Ba2ZnO3 in C2/c, cesium dopant on a barium site (site 1 of 2), 1 in 8 by LDA (remark: doubtful: it includes the strain energy of another functional's geometry) -> substitution energy E_sub 4.05 eV
Y2ScAlN4 in C2/m, strontium dopant on an yttrium site, 1 in 8 by HSE06 (remark: doubtful: it includes the strain energy of another functional's geometry) -> substitution energy E_sub 4.60 eV